Computed values

Al4GaP2As3 [R3m] by GW (G0W0@HSE06) -> theoretical minimum direct energy gap 2.847 eV